Calculated properties

surface reaction Al(CH3)3(ads) + RhCl(PF3)2(ads) → Al(CH3)3Cl(ads) + Rh(PF3)2(ads) on Rh(111); optB88-vdW//rev-vdW-DF2 (remark: this method puts whole depositions too far uphill; a pose with a barely broken bond is lower); reaction energy E_rxn, non-interacting separate adsorbates: 1.09 eV
bare W(110), reaction HfI4 → HfI3* + I* at a full inhibitor layer of 3-hexyne (bound by hexyne → C6H9* + ½ H2; 3.4 per nm²), less one molecule per cell,, 1.48 nm² cell; optB88-vdW//r²SCAN+rVV10 (remark: not checked against measurements); ΔE_rxn (separated reactants → adsorbed products): -1.94 eV
β-Si3N4(0001) with 6.0 NH2 and 6.0 NH per nm², reaction Hf-N-H* + SiH2Cl2 → Hf-N-SiH2Cl* + HCl (next cycle's ligand exchange; following N-H* + HfCl4 → N-HfCl3* + HCl and then N-HfCl3* + NH3 → N-HfCl2(NH2)* + HCl and then N-HfCl2(NH2)* + NH3 → N-HfCl(NH2)2* + HCl and then N-HfCl(NH2)2* + NH3 → N-Hf(NH2)3* + HCl; the grafted Hf is bonded to one N and two NH2 of the surface), 1.50 nm² cell; r²SCAN+rVV10 (remark: not checked against measurements; other bonds change too); energy of the separated products relative to the separated reactants: -0.15 eV; reaction energy to the adsorbed product state, referenced to the separated reactants, before desorption: -1.18 eV; E_des (product): 1.03 eV
elementary step MoOF4* → MoF4* + O* on O-covered Mo(110) with 8.0 preadsorbed O atoms per nm², lateral cell area: 1.12 nm²; RPBE//rev-vdW-DF2 (remark: this method puts whole depositions too far uphill; the layer rearranges into a higher form than its reference, and a lower one may exist); reaction energy E_rxn, non-interacting separate adsorbates: -0.65 eV
clean Ru(0001), reaction CH3O3S* + H2 → MeSO3H + H* at a full inhibitor layer of methanesulfonic acid (bound by MeSO3H → CH3SO3* + ½ H2; 5.7 per nm²), slab cell with a surface area of 1.57 nm²; RPBE//r²SCAN+rVV10 (remark: r2SCAN+rVV10 missed its lab check on layers' densities and losses; the reference surface relaxed to a lower form); ΔE_rxn (separated reactants → adsorbed products): 0.81 eV; reaction energy between isolated reactants and isolated products: -0.15 eV; byproduct desorption energy, E_des: -0.95 eV
amorphous SiO2 surface with an OH density of 4.1 nm⁻², reaction EtSH → SEt* + H* (by S-H scission, opening one of the surface's Si-O bonds; EtSH = ethanethiol), slab cell with a surface area of 1.45 nm²; r²SCAN+rVV10 (remark: not checked against measurements; one patch of a glass that a learned potential made; the slab has a lower form); ΔE_rxn (separated reactants → adsorbed products): -0.04 eV
dissociation step Mo(CO)2(a) → Mo(CO)(a) + CO(a) on the Si-terminated (10-11) slab of hexagonal MoSi2; optB88-vdW//rev-vdW-DF2 (remark: this method puts whole depositions too far uphill; the surface itself rearranges); reaction energy E_rxn, non-interacting separate adsorbates: 0.53 eV
glassy HfAl2O5, reaction Al-O + HF → Al-F + H-O of one molecule with one Al-O bond, representative scissile bond of 1.84 Å, attacked Al center 6-fold coordinated by O, departing O 3-fold by Al, angled 98° and 105° from that bond; r²SCAN on r²SCAN+rVV10 geometries (remark: the same calculation in r2SCAN+rVV10 missed its lab check on reaction energies; a learned potential made the glass; other bonds change too; the search is unsure in glasses with a metal; the molecule splits at another bond first; the attacked bond doesn't fully break); reaction energy relative to the gas-phase molecule and the pristine glass (negative = exothermic): -0.10 eV
elementary step CH3NC(CH3)NCH2* + * → CH3NC(CH3)NCH* + H* on Ir(111); optB88-vdW//rev-vdW-DF2 (remark: not checked against measurements); reaction energy E_rxn, non-interacting separate adsorbates: 0.19 eV
the reaction Al(Me-amd)(C2H5)2* → Al(C2H5)2* + Me-amd* on Al/Rh-terminated RhAl(110), Me-amd: N,N'-dimethylacetamidinate; r²SCAN+rVV10//rev-vdW-DF2 (remark: this method puts whole depositions too far uphill); reaction energy E_rxn, non-interacting separate adsorbates: 0.00 eV
surface reaction CN(a) → C(a) + N(a) on the Co(0001) facet; optB88-vdW//rev-vdW-DF2 (remark: not checked against measurements); reaction energy E_rxn, non-interacting separate adsorbates: 0.25 eV
SiF3N(CH3)2(ads) → N(CH3)2(ads) + SiF3(ads) on PtSi(011) with Si termination, axes b < a < c; r²SCAN+rVV10//rev-vdW-DF2 (remark: not checked against measurements); reaction energy E_rxn, non-interacting separate adsorbates: -0.83 eV
the reaction Mo(NH2)I4* → Mo(NH)I4* + H* on Mo/N-terminated β-Mo2N(001); optB88-vdW//rev-vdW-DF2 (remark: this method puts whole depositions too far uphill; a pose with a barely broken bond is lower; close to its periodic image, so may depend on the cell's size); reaction energy E_rxn, non-interacting separate adsorbates: 0.18 eV
amorphous Al2O3 surface with an OH density of 7.2 nm⁻², reaction [C2H3O2]* + MoCl5 → Cl* + [C2H3O2]MoCl4* at a full inhibitor layer of acetic acid (bound by AcOH + OH* → C2H3O2* + H2O; 5.4 per nm²), slab cell with a surface area of 1.11 nm²; rev-vdW-DF2//r²SCAN+rVV10 (remark: not checked against measurements; one patch of a glass that a learned potential made; other bonds change too; the reference layer relaxed to a lower form; the slab has a lower form); ΔE_rxn (separated reactants → adsorbed products): 0.03 eV